DD-RSH-CAM predicts that a Mn-for-Mg substitution (MnMg) in rutile magnesium difluoride [No. 136] has a distance from the Mn atom to its nearest neighbour, F (charge 0) of 2.08 Å, a displacement of the Mn atom from the lattice site (charge 0) of 0.00 Å, a distance from the Mn atom to its nearest neighbour, F (charge -1) of 2.20 Å and a displacement of the Mn atom from the lattice site (charge -1) of 0.00 Å.